Computed values

At the r²SCAN level, a Zn atom (bonded to 4 O; to 5 O without the defect; 2.74 Å from the defect) at an O vacancy with one H 2.5 Å away (charge -1; as H on metal; the missing O was bonded to 2 In, 1 Ga and 1 Zn; the metals nearest to the vacant site are In at 1.8 Å, In at 1.9 Å, In at 2.7 Å, In at 3.3 Å and Ga at 3.6 Å) in amorphous In-Ga-Zn oxide (In:Ga:Zn = 5:1:3) (remark: such values missed their lab check; a learned potential made the glass; it may ionize in a larger cell; metals trap two of the electrons, and in HSE06 such forms are almost never as stable as charge +1; the sign means little, as η is near 1) shows a ⁶⁷Zn quadrupolar coupling constant C_Q of -20.0 MHz and an electric field gradient asymmetry parameter of 0.90.